bromellite (BeO), H_O defect | r2SCAN meta-GGA | dNN(H–Be) at q = -1 1.36 angstrom | H dopant offset from the lattice site at q = -1 1.69 angstrom